Computed values

[rVV10] Nb3WSe8 [Cm]: N(E) within ~0.4 eV of E_F = 0.602 states/eV per atom
[LDA] YNi2Al2(100) slab [I4/mmm], 5.9 Å slab: electron work function = 4.18 eV
[r²SCAN] Sc2GeTe(11-20) slab [R3m], 5.9 Å slab: CBM depth below vacuum = 3.84 eV
[HSE06] NaCl-type gadolinium phosphide: theoretical E_gap = 0.00 eV
[r²SCAN] Mo3Ir [Pm-3n], Ga replacing Mo, 1/24 substitution: N(E) within ~0.4 eV of E_F = 0.951 states/eV per atom
[PBEsol] Hf3NbMo2N6 [R3], W replacing Nb, 1/4 substitution: energy of substitution = 1.40 eV
[HISS] GdO2(010) slab [C2/m], 3.9 Å slab (remark: doubtful: it includes the strain energy of another functional's geometry): surface energy γ = 1.21 J/m^2
[rev-vdW-DF2] NbRu3Si2 [P4/mmm] (remark: doubtful): N(E) within ~0.4 eV of E_F = 0.557 states/eV per atom
[r²SCAN] TiI2O7 [Cmc21]: lattice parameter a = 10.27 Å, unit cell dimension b = 8.199 Å, lattice constant c = 7.235 Å
[r²SCAN] Ca3Zn4 [C2/m]: lattice parameter a = 5.967 Å, unit cell dimension b = 19.14 Å, lattice constant c = 3.995 Å
[MS-PBEl] Li2SiTeO6 [R3], neutral Si vacancy, 70-atom host supercell: M_tot per cell = 4 μB, largest local spin magnetic moment μ_spin = 0.581 μB
[PBEsol] hexagonal diamond silicon(10-11) slab [P63/mmc], H-capped slab of thickness 13.2 Å: ionization potential = 4.49 eV
[HSE06] Ti5Nb [Amm2] (remark: doubtful: it includes the strain energy of another functional's geometry): enthalpy of formation = 0.08 eV per atom
[r²SCAN] CuInGa4O8 [F-43m], neutral In on the Ga site, supercell size: 28 atoms, reference: pure elements: energy of formation = 1.09 eV
[HSE06] TlFeBr3(001) slab [Pnma], 15.1 Å slab: surface energy γ = 0.08 J/m^2
[SevenNet-l3i5 (machine-learned potential)] Ta2Nb4C3N3 [P-3m1], S replacing N (next to 6 Ta), 1/12 substitution: energy of substitution = 1.48 eV
[PBEsol] L12 TaCo3, Pd replacing Ta, 1/8 substitution: N(E) within ~0.4 eV of E_F = 1.181 states/eV per atom, spin polarisation in the vicinity of the Fermi level = -29.89 %, M_tot per cell = 16.14 μB, largest local spin magnetic moment μ_spin = 0.914 μB
[LDA] Ti2GaN MAX phase, Hg replacing Ga, 1/8 substitution: N(E) within ~0.4 eV of E_F = 0.444 states/eV per atom
[HSE06] LaRhGa(11-20) slab [P63/mmc], 8.7 Å slab: theoretical E_gap = 0.00 eV
[PBEsol+DMFT] wolframite-type scandium niobate(010) slab, 5.7 Å slab: largest long-lived d-shell local moment in the paramagnetic state = 0.000 μB, maximum equal-time d-shell moment = 1.385 μB
[HSE06] Mg4AlSn [P4/mmm], (101) surface, 11.6 Å film: theoretical E_gap = 0.00 eV
[HSE06] Y3PTe2 [P-3m1], (10-10) surface, 7.1 Å film: N(E) within ~0.2 eV of E_F = 0.507 states/eV per atom
[r²SCAN+SOC] Sr7In3O2 [P2/m], neutral In vacancy (next to 12 Sr), supercell size: 24 atoms, reference: pure elements: energy of formation = 2.75 eV
[HSE06] calcium nitride hydride(11-20) slab [R-3m], 14.1 Å slab: ionization potential = 3.32 eV